Simulation summary

We ran r2SCAN+rVV10 on a C atom (in C3H9HfO3; bonded to 3 H and O; C-O 1.45 Å) of reacted Hf(OMe)4 (split into C3H9HfO3 (on O and Si) and CH3O (on Si)) on dehydrated amorphous SiO₂ surface exposing strained silicon atoms and bearing 1.4 free OH groups per square nanometer (θ = 0.69 nm⁻²) (remark: one small patch, and a learned potential made the glass; the surface is metastable, as it has a lower form; other products may be lower) and found that its bonded C–H distance is 1.09 Å and its perpendicular height above the outermost heavy atom of the adsorbate-free substrate is 1.2 Å.